crystal; space group; case; measured; method; remark; result
Sr₃Sc₂O₅S; P4/mmm, No. 123; -; -; PBEsol; without LO-TO splitting; top zone-centre optical mode 732 1/cm
Li₃Hg₂In₃Te₈; P4̄, No. 81; -; -; r2SCAN+rVV10+SOC; doubtful: it includes the strain energy of another functional's geometry; ΔE_f -0.60 eV per atom
cubic gallium(III) nitride; -; -3% biaxial strain parallel to (110); unstrained GaN (zincblende, F-43m): refractive index = 2.5 (at 413 nm); HSE06+BSE; -; RI at 589 nm (incl. excitons) 2.476
GaAl2BP4; P3m1; +0.5% biaxial strain in the (0001) plane; -; DD-r2SCANH; -; calculated lowest direct band-gap energy E_dir 1.546 eV
ordered LiMg₀.₅Cd₀.₅As; P4̄m2, No. 115; -; -; HSE06; -; "lattice parameter a 4.402 Å; lattice parameter c 6.214 Å; mass density 4.143 g/cm3; average nearest-neighbor distance 2.685 Å; average distance between Cd and its 4 nearest neighbours 2.723 Å"
KRb₃Sr₄BiAs₃; I4mm, No. 107; -; -; HSE06; -; volume per atom 41.7 Å^3/atom
Sc2TiPtN; P4/mmm; -; -; PET-OMat-S (machine-learned potential); -; "modulus of rigidity (Hill average) 68.64 GPa; polycrystalline Young's modulus (Hill) 177.3 GPa; C11 220.1 GPa; C12 75.58 GPa; C13 108.6 GPa; C33 264.9 GPa"
Hg2Cu3; C2/m; -; -; MACE-MPA-0 (machine-learned potential); without LO-TO splitting; top zone-centre optical mode 175 1/cm
ScZrSi₄; F4̄3m, No. 216; -; -; LDA; -; softest optical mode frequency at q = 0 (negative if unstable) 126.0 1/cm
Sc₆Sn₂SiTe₃; C2/m, No. 12; -; -; PET-OMAD-S (machine-learned potential); -; "polycrystalline shear wave velocity 2.631 km/s; Debye temperature Θ_D from the average sound velocity 302.8 K"
LaAgSi; I4₁md, No. 109; +2.4% biaxial strain parallel to (001); -; r2SCAN; without LO-TO splitting; top zone-centre optical mode 289 1/cm
MgCoGa; I4mm, No. 107; -; -; LDA; -; net magnetization 0.13 Bohr magnetons per atom